Calculated properties

## α-Al<sub>2</sub>O<sub>3</sub>, Mg-Hf pair (MgAl–HfAl), charge +1, spin 1/2, about C1 symmetry, nucleus: Al with 6 O at 1.85 to 1.95 Å, 3.28 Å from the atom with the most spin
r2SCAN on HSE06 geometries results
remark: the isotropic part lacks core polarization
a<sub>iso</sub>(²⁷Al): -9.36 MHz
²⁷Al anisotropic hyperfine constant b (A∥ = a + 2b): 0.63 MHz

## wurtzite AlN in P63mc, Mg on Al's site next to a vacancy of N, charge +1, spin 1/2, about Cs symmetry, nucleus: Al with 4 N at 1.87 to 1.92 Å, 2.98 Å from the atom with the most spin, mean of 2 alike
r2SCAN on HSE06 geometries results
remark: the isotropic part lacks core polarization
a<sub>iso</sub>(²⁷Al): 7.52 MHz
²⁷Al anisotropic hyperfine constant b (A∥ = a + 2b): 0.61 MHz